Simulation summary

Ir (Fm-3m), in uniaxial strain normal to (110), lateral lattice held
functional: r2SCAN
remark: past the first instability in r2SCAN
stiffness of the softest long-wavelength acoustic wave (at 12% tensile strain): 9.6 GPa

germanium (Fd-3m), fully relaxed (110)[001] shear deformation
functional: r2SCAN
stiffness of the softest long-wavelength acoustic wave (at 24.5% shear strain): 11.8 GPa

aluminium oxide (R-3c), corundum lattice, stretched along [10-11] with full lateral and shear relaxation
functional: r2SCAN
stiffness of the softest long-wavelength acoustic wave (at 12.5% tensile strain): 22.5 GPa

elemental tantalum (Im-3m), uniaxial tension along [111] superimposed on a constant hydrostatic pressure of 4 GPa, other stress components relaxed, stress and strain relative to the hydrostatic state
functional: r2SCAN
remark: the structure may change to another form before the highest stress; past the first instability in r2SCAN
stiffness of the softest long-wavelength acoustic wave (at 22.5% tensile strain): 15.5 GPa
stiffness of the softest long-wavelength acoustic wave (at 25% tensile strain): 9.9 GPa
stiffness of the softest long-wavelength acoustic wave (at 27.5% tensile strain): 2.9 GPa
stiffness of the softest long-wavelength acoustic wave (at 32.5% tensile strain): -11.6 GPa

WSi2 (I4/mmm), C11b structure, in shear on (001) along [100], other stresses relaxed
functional: r2SCAN
remark: past the first instability in r2SCAN
stiffness of the softest long-wavelength acoustic wave (at 24.5% shear strain): 5.6 GPa

hafnium dioxide (P21/c), baddeleyite phase, a < b < c, β = 100°, uniaxial compression along [001], all other stress components relaxed
functional: r2SCAN
remark: past the first instability in r2SCAN
stiffness of the softest long-wavelength acoustic wave (at 20% compressive strain): 77.0 GPa
stiffness of the softest long-wavelength acoustic wave (at 22% compressive strain): -7.4 GPa